{"compound": "NiAuZn", "space_group": "P21/m", "method": "r²SCAN", "average QTAIM charge of Ni [e]": 0.06, "average QTAIM charge of Au [e]": -0.56, "average QTAIM charge of Zn [e]": 0.51}
{"compound": "MnNiMg6O8", "space_group": "P4/mmm", "method": "r2SCAN+U", "spacing between the uppermost valence band and the next one of like spin [eV]": 0.10}
{"compound": "C16H15", "space_group": "P-1", "method": "r2SCAN+rVV10", "volume [Å³ per atom]": 8.6}
{"compound": "AgZn11Ga17", "space_group": "Cm", "method": "r²SCAN", "mean Bader basin volume V_Bader of Ag [Å3]": 18.8, "mean Bader basin volume V_Bader of Zn [Å3]": 15.3, "mean Bader basin volume V_Bader of Ga [Å3]": 17.6}
{"compound": "PtNi2Cr", "space_group": "P4/mmm", "method": "r²SCAN", "width of the hyperbolic region [eV]": 0.00, "mean interband ε″ (800–2500 nm)": 38}
{"compound": "CeMnP2O8", "space_group": "P-3m1", "method": "r2SCAN+U", "absolute difference between majority- and minority-spin VBM energies [eV]": 0.96, "opposite-spin CBM relative to the overall CBM [eV]": 0.18}
{"compound": "AuVTi2", "space_group": "P42/mmc", "method": "r²SCAN", "incompressibility [GPa]": 147}
{"compound": "Ga5Rh4Mn", "space_group": "P4/mmm", "method": "r²SCAN", "Mn 3d projected DOS at the Fermi level (states/eV per Mn atom)": 0.46, "Rh 4d projected DOS at the Fermi level (states/eV per Rh atom)": 0.34, "Ga 4s projected DOS at the Fermi level (states/eV per Ga atom)": 0.049, "Ga 4p projected DOS at the Fermi level (states/eV per Ga atom)": 0.13}
{"compound": "Bi2MgSrRb2", "space_group": "Pmc21", "method": "r2SCAN+rVV10", "zz component of the Sr electric-field-gradient tensor in its principal axis system [×10²¹ V/m²]": 2.12, "quadrupole asymmetry parameter for strontium": 0.13, "magnitude of the Sr quadrupole coupling constant [MHz]": 15.7, "highest NQR transition frequency for Sr [MHz]": 2.61, "zz component of the Mg electric-field-gradient tensor in its principal axis system [×10²¹ V/m²]": -0.67, "quadrupole asymmetry parameter for magnesium": 0.85}
{"compound": "C16H15NO5", "space_group": "P21", "method": "HSE06", "calculated Eg (direct) [eV]": 4.22, "calculated fundamental gap including spin–orbit effects [eV]": 4.19}
{"compound": "Ga3ZnON3", "space_group": "P1", "method": "r²SCAN", "oxygen 2p occupation number per atom": 5.0, "occupied O 2p band center relative to the valence band maximum [eV]": -5.29, "nitrogen 2p occupation number per atom": 4.4, "occupied N 2p band center relative to the valence band maximum [eV]": -3.70}
{"compound": "FeLaB", "space_group": "P4/nmm", "method": "r2SCAN+rVV10", "mean Bader basin volume V_Bader of La [Å3]": 29.7, "mean Bader basin volume V_Bader of Fe [Å3]": 10.9, "mean Bader basin volume V_Bader of B [Å3]": 14.2}